DFT results

With r2SCAN, we obtain for the orthorhombic TlNbTeO6(0 1 1) surface (space group Ima2, no. 46) a surface energy γ of 0.7 J m-2.
With r2SCAN, we obtain for the (1 1 -1) face of monoclinic BaCaCoN2 (barium calcium cobalt nitride) (space group C2/m, no. 12) a surface energy γ of 0.7 J m-2.
Calculations on the tetragonal CaGeN2(1 0 1) surface (space group I-42d, no. 122) with r2SCAN yield a surface energy γ of 1.6 J m-2.
With r2SCAN, we obtain for the tetragonal intermetallic Ca2Zn7Ga(1 1 1) surface (space group P-4m2, no. 115) a surface energy γ of 1.0 J m-2.
With r2SCAN, we obtain for the (001) surface of Na2Ti2As2O (space group I4/mmm) a surface energy γ of 0.3 J m-2.
With r2SCAN, we obtain for the (311) surface of SrLaZnRuO6 (space group F-43m) (remark: perhaps lowered by a distortion) a surface energy γ of 1.3 J m-2.
Calculations on the (1 1 1) face of orthorhombic Ti2GaGe3 (titanium gallium germanide) (space group Amm2, no. 38) with r2SCAN yield a surface energy γ of 1.4 J m-2.
With r2SCAN, we obtain for the epsilon-Fe3C(10-10) surface a surface energy γ of 2.4 J m-2.
With r2SCAN+rVV10, we obtain for the (0001) surface of Hf5Sn3 (space group P63/mcm) a surface energy γ of 1.9 J m-2.
With r2SCAN, we obtain for the (010) surface of CaCuGa4 (space group Cmcm) a surface energy γ of 0.8 J m-2.
With r2SCAN+rVV10, we obtain for the (100) surface of AgInGeS4 (space group I-4) a surface energy γ of 0.6 J m-2.
With r2SCAN, we obtain for the (104) surface of Ba2PdGa7 (space group P-4m2) a surface energy γ of 0.8 J m-2.
With r2SCAN+rVV10, we obtain for the monoclinic La5N4Cl(2 0 1) surface (space group C2/m, no. 12) a surface energy γ of 0.9 J m-2.
Calculations on the (1 1 1) face of cubic NaSrB12 (sodium strontium boride) (space group Fm-3m, no. 225) with r2SCAN yield a surface energy γ of 1.9 J m-2.
With r2SCAN, we obtain for the CsCl-type LaAg(3 2 1) surface a surface energy γ of 0.9 J m-2.
With r2SCAN+rVV10, we obtain for the (1 1 0) face of monoclinic Na6GaGe2 (sodium gallium germanide) (space group C2/m, no. 12) (remark: perhaps lowered by a distortion) a surface energy γ of 0.2 J m-2.
With r2SCAN+rVV10, we obtain for the orthorhombic intermetallic La3Mg7In4(0 1 3) surface (space group Immm, no. 71) a surface energy γ of 1.0 J m-2.
Calculations on the hexagonal Ba3Rh(CN)3(11-20) surface (space group P63/m, no. 176) with r2SCAN yield a surface energy γ of 0.5 J m-2.
Calculations on the tetragonal Zn2SnGeP4(1 0 2) surface (space group I-4, no. 82) with r2SCAN yield a surface energy γ of 0.9 J m-2.
Calculations on the (10-10) face of hexagonal Zr3Nb2Ge3 (zirconium niobium germanide) (space group P63/mcm, no. 193) with r2SCAN yield a surface energy γ of 2.1 J m-2.
With r2SCAN, we obtain for the (0 0 1) face of orthorhombic Li2Sm2Si3 (lithium samarium silicide) (space group Cmcm, no. 63) a surface energy γ of 1.1 J m-2.
Calculations on the (11-22) surface of NiVTe2 (space group P-3m1) with r2SCAN yield a surface energy γ of 0.6 J m-2.
Calculations on the orthorhombic Y3GeO7(1 2 1) surface (space group C2221, no. 20) with r2SCAN (remark: may be polar) yield a surface energy γ of 1.0 J m-2.
Calculations on the tetragonal intermetallic Sc4Mg3Cu(1 1 0) surface (space group P4/mmm, no. 123) with r2SCAN yield a surface energy γ of 1.2 J m-2.
With r2SCAN, we obtain for the (1 1 0) face of orthorhombic Al2VO5 (aluminum vanadium oxide) (space group Cmcm, no. 63) a surface energy γ of 1.2 J m-2.
With r2SCAN, we obtain for the tetragonal intermetallic Ta7Mo5(1 0 6) surface (space group P4/mmm, no. 123) a surface energy γ of 2.8 J m-2.
With r2SCAN, we obtain for the (1 1 2) face of tetragonal PbLa2Te4 (lead lanthanum telluride) (space group I-42d, no. 122) a surface energy γ of 0.4 J m-2.
With r2SCAN, we obtain for the tetragonal intermetallic Ti5Ir3(1 0 3) surface (space group P4/mmm, no. 123) a surface energy γ of 2.2 J m-2.
With r2SCAN, we obtain for the (001) surface of chalcopyrite NaPN2 (space group I-42d) a surface energy γ of 1.9 J m-2.
With r2SCAN, we obtain for the hexagonal intermetallic ZrTi2(10-11) surface (space group P6/mmm, no. 191) a surface energy γ of 1.8 J m-2.
Calculations on the orthorhombic TiNiSi(1 1 2) surface (no spin) with r2SCAN yield a surface energy γ of 2.4 J m-2.
Calculations on the (100) surface of In2AlP3 (space group I-4m2) with r2SCAN yield a surface energy γ of 0.8 J m-2.